Calculated properties

trigonal RbCuGa2Cl8 in #147 by r2SCAN + SOC => valence spin splitting 0.00 meV, valence spin splitting coefficient α 0.00 eV Å, conduction spin splitting 0.00 meV, conduction spin splitting coefficient α 0.00 eV Å